Computed values

gallium mononitride (GaN), Al–Mn complex (Al<sub>Ga</sub>–Mn<sub>Ga</sub>), charge -1, spin 5/2, about C1 symmetry, nucleus: Ga with 4 N at 1.90 to 1.96 Å, 3.18 Å from the atom with the most spin / hybrid DFT (HSE06) (remark: the isotropic part lacks core polarization) / principal ⁶⁹Ga hyperfine value (smallest in size): 7.65 MHz / principal ⁶⁹Ga hyperfine value (middle in size): 8.48 MHz / principal ⁶⁹Ga hyperfine value (largest in size): 9.72 MHz
β-gallium sesquioxide, vacancy–vacancy complex (Vac<sub>O</sub>–Vac<sub>O</sub>), charge +1, spin 1/2, on the O site with 3 Ga at a mean 1.91 Å and the O site with 3 Ga at a mean 1.87 Å, about C1 symmetry, nucleus: Ga with 5 O at 1.90 to 2.03 Å, 3.42 Å from the atom with the most spin / hybrid DFT (HSE06) (remark: this charge is never the stable one; the isotropic part lacks core polarization) / principal ⁶⁹Ga hyperfine value (smallest in size): 41.1 MHz / principal ⁶⁹Ga hyperfine value (middle in size): 41.5 MHz / principal ⁶⁹Ga hyperfine value (largest in size): 55.8 MHz